A (101̄4) slab of ZrNbC₂ (R3̄m) was studied in the study of adsorption in the RPA (on RPBE's orbitals and structures), where its energy of on-top CO relative to the most favourable alternative site in the random-phase approximation equals 0.01 eV.

Within r2SCAN+U, AlVO4 (P-1) is found to have a formation enthalpy of -2.79 eV per atom.

Within DFT-r2SCAN, the (010) surface of Ag16Cd8ZrSi7S32 (Cm) (remark: perhaps lowered by a distortion) is found to have a γ_surf of 0.52 J/m2.

The (013) surface of MgAlSi (Pnma) was studied in DFT-r2SCAN, where its E_vac − E_F equals 3.84 eV.

Within DFT-r2SCAN, a (201̄) slab of In₄SnO₈ (C2/m) is found to have a γ_surf of 0.83 J/m2.

Gd₁₀S₁₉ (P4₂/n) was studied in DFT-r2SCAN (remark: the magnetic order is undecided), where its magnetic moment per atom equals 0.00 μB/atom.

A (112̄0) slab of TiRhZn (P3̄m1) was studied in RPA, on RPBE's structures, where its ΔE_H* (RPA) equals -0.64 eV, its CO adsorption energy E_ads calculated within the random-phase approximation (RPA) equals -1.63 eV and its atomic hydrogen adsorption energy minus CO adsorption energy within the random-phase approximation (RPA) equals 1.00 eV.

Within DFT-HSE06, stannite Cu₂BeSnSe₄ is found to have a computed energy band gap of 0.62 eV.

Li2AuSb (F-43m) was studied in r2SCAN+rVV10, where its ρ equals 7.96 g/cm^3, its atomisation energy per atom equals 3.02 eV per atom and its density of states at the Fermi level equals 0.048 per eV per atom.

Within r2SCAN+U ΔSCF, scaled to measurement, CaMgS₂ (P3m1) is found to have an estimated energy of the first Ce³⁺ 4f–5d absorption band of 2.81 eV.

Within DFT-r2SCAN, a (101̄2) slab of Zr₁₀In₃Sb₃ (P6̄2m) is found to have a γ_surf of 1.52 J/m2.

Within DFT-r2SCAN, a (101̄) slab of Ba(O₂)₂ (P1̄) is found to have an ionisation energy of 4.40 eV.

Within DFT-r2SCAN, Ti₂CoRh (P4/mmm) is found to have an average volume per atom of 14.1 A^3/atom.

Within DFT-r2SCAN, BiOS (I4/mmm) is found to have a formation enthalpy of -0.87 eV per atom.

Rb₂NiO₂ (I4/mmm) was studied in DFT-HSE06, where its computed energy band gap equals 4.09 eV.

MgTiAu₂ (Fm3̄m) was studied in DFT-r2SCAN, where its ρ equals 11.30 g/cm^3, its decomposition energy (negative if stable) equals 42 meV per atom, its atomisation energy per atom equals 3.81 eV per atom and its density of states at the Fermi level equals 0.62 per eV per atom.

Nb₃GaSi (Pmc2₁) was studied in DFT-r2SCAN, where its formation enthalpy equals -0.60 eV per atom.

Within DFT-r2SCAN, Sc₂C (R3̄m) (ISPIN = 1) is found to have a computed energy band gap of 0.00 eV.

A (102) slab of CaBe2Ge2-type CeNi₂As₂ was studied in DFT-r2SCAN, where its E_vac − E_F equals 3.85 eV.

Within r2SCAN+U+rVV10, Cs₂MnCl₄F₂ (I4/mmm) is found to have an average volume per atom of 26.3 A^3/atom.

Within DFT-r2SCAN, ScMoO₄ (C2/m) is found to have a formation enthalpy of -2.82 eV per atom.

Co₇Ge (Pmm2) (double counting: fixed, kelvin: 600) was studied in r2SCAN+DMFT at 600 K with a fixed double counting, where its magnetic-ion contribution to the states at the poorer edge of the DMFT gap (0 if there is no gap or a wide band sets it) equals 0.00 %.

Within DFT-r2SCAN, Fe₃Co₄Si (I4/mmm) is found to have a modulus of rigidity (G) of 121 GPa and an elastic modulus of 305 GPa.

Within r2SCAN+rVV10, Sc₆O (P3̄1m) is found to have a magnetic moment per atom of 0.00 μB/atom.